## KTlTe2 [P-6m2, No. 187], gap: own, wavelength: 2000, thickness: 500
r2SCAN+rVV10 with independent particles and r2SCAN+rVV10's gap, at 2000 nm results
n at 2000 nm: 2.77
birefringence at 2000 nm: 0.787